Simulation summary

CuHg2AlSe4 in I-42m, #121, (001) surface | r2SCAN+rVV10 | surface energy 0.35 J/m²
La3YO in Pm-3m, (100) surface | r2SCAN+rVV10 | surface energy 1.01 J/m²
AgCuZnSiTe4 in I-4, #82, (110) surface | r2SCAN | surface energy 0.44 J/m²
Ti4CrBi2 in I4/mcm, (210) surface | r2SCAN+rVV10 | surface energy 1.49 J/m²
Fe8Co2Si in C2/m, (401) surface | r2SCAN | surface energy 2.48 J/m²
CdZnGe2P4 in I-4, #82, (102) surface | r2SCAN | surface energy 0.82 J/m²
monoclinic Cu2SiS3 in Cc, #9, (110) surface | r2SCAN | surface energy 0.42 J/m²
Ta2Co in I4/mcm, #140, (321) surface, spin-restricted | r2SCAN | surface energy 3.01 J/m²
Ho2Pd6Be in Fm-3m, (311) surface | r2SCAN | surface energy 1.72 J/m²
BaCaCrF7 in P21/c, (11-1) surface | r2SCAN+U | surface energy 0.53 J/m²
Zr5Al3N in P6_3/mcm, #193, (0001) surface | r2SCAN | surface energy 1.90 J/m²
Rb2PdO2 in Immm, #71, (112) surface | r2SCAN | surface energy 0.61 J/m²
Sc3Cu in Pnma, #62, (100) surface | r2SCAN | surface energy 1.39 J/m²
Mn3Co4Al in I4/mmm, #139, (112) surface | r2SCAN | surface energy 2.32 J/m²
Li2ZrWO6 in R3, #146, (11-26) surface | PBEsol | surface energy 1.26 J/m²
Ca3Al4Si6 in P-3m1, #164, (10-12) surface | r2SCAN | surface energy 0.75 J/m²